Simulation summary

DFT-r2SCAN gives ordered Zn0.5Cd0.5Se2 (P21/c) (sheared by +4.5% between the [001] and [010] axes) a hole mass (harmonic mean over directions) of 0.420 m_e, an energy relative to the unstrained cell of 4.503 meV/atom and a shear stress of 1.422 GPa.
r2SCAN+rVV10 predicts that BaSrLaRuO6 (F-43m) (remark: not the ground state; doubtful) has a hole mass (harmonic mean over directions) of 1.911 m_e.
r2SCAN+D3(BJ) predicts that Se2S (P1) ((001) biaxial strain, ε = -1.2%) (remark: doubtful) has a hole mass (harmonic mean over directions) of 1.401 m_e.
r2SCAN+D3(BJ) predicts that C5H5BO4 (P21/c) has a hole mass (harmonic mean over directions) of 2.349 m_e.
rev-vdW-DF2 predicts that sulphur (C2/m) has a hole mass (harmonic mean over directions) of 0.794 m_e.
rVV10 gives C10HgMn2O10 (P-1) (at 3 GPa) a hole mass (harmonic mean over directions) of 3.147 m_e.
TPSS gives nitronium nitrate (nitrogen pentoxide) (P63/mmc) (remark: doubtful) a hole mass (harmonic mean over directions) of 3.690 m_e.
DFT-PBEsol predicts that ordered In0.2Ga0.8P0.2As0.8 (R3m) (under 4 GPa) has a hole mass (harmonic mean over directions) of 0.122 m_e.
DFT (LDA) predicts that monoclinic gallium sesquisulfide has a hole mass (harmonic mean over directions) of 1.280 m_e.
LAK gives Li2AgF3 (P-3m1) (under 6 GPa) a hole mass (harmonic mean over directions) of 2.701 m_e and a median energy of the optical transitions of 11.01 eV.
PBEsol+U predicts that BaPtO3 (P63/mmc) (remark: doubtful) has a hole mass (harmonic mean over directions) of 1.893 m_e.
DFT (LDA) predicts that Rb3VSeTe3 (R3m) (lattice fixed to that of Rb3NbSeTe3) has a hole mass (harmonic mean over directions) of 0.691 m_e.
SCC-DFTB+LJ (tight binding) predicts that C24H28N2O4 (C2/c) (under 3 GPa) has a hole mass (harmonic mean over directions) of 3.344 m_e.
DFT-r2SCAN predicts that Pb3Sn2CdS6 (C2/m) has a hole mass (harmonic mean over directions) of 0.140 m_e, a shear modulus (Hill average) of 19.76 GPa, a Young's modulus (Hill average) of 51.02 GPa, a Poisson's ratio (Hill average) of 0.291 and a longitudinal speed of sound in a polycrystal of 3.232 km/s.
DFT-r2SCAN predicts that β-cristobalite silicon dioxide (I-42d) ((100) biaxial strain, ε = -1.2%) (remark: doubtful: two programs disagree under PBEsol) has a hole mass (harmonic mean over directions) of 3.708 m_e.
vdW-DF-C09 predicts that SbAlCl6 (C2/m) (remark: doubtful) has a hole mass (harmonic mean over directions) of 1.702 m_e.
r2SCAN+rVV10 gives HfSn2PtSe8 (P3m1) a hole mass (harmonic mean over directions) of 1.358 m_e.
mBEEF gives xenon difluoride (I4/mmm) a hole mass (harmonic mean over directions) of 2.042 m_e.
LAK predicts that Ga2AlPSe3 (Cm) (on the lattice of Ga2AlAsSe3) has a hole mass (harmonic mean over directions) of 0.955 m_e.
r2SCAN+D3(BJ) predicts that C8H6N2O2S4 (P-1) has a hole mass (harmonic mean over directions) of 0.822 m_e.
vdW-DF-C09 predicts that ordered InOCl0.5Br0.5 (Pmm2) (lattice fixed to that of Tl2O2ClBr) (remark: doubtful) has a hole mass (harmonic mean over directions) of 2.117 m_e.
mBJ gives Mg2ZnO3 (I4/mmm) ((100) biaxial strain, ε = -1%) (remark: doubtful) a hole mass (harmonic mean over directions) of 0.994 m_e.
v2-sregTM gives C5H12Se4 (I-4) (remark: doubtful) a hole mass (harmonic mean over directions) of 4.215 m_e.
DFT (LDA) gives tin(II) sulfide (P21/m) a hole mass (harmonic mean over directions) of 0.169 m_e. In experiments on SnS (orthorhombic, Pnma), the hole mass is 0.95 m_e (density-of-states).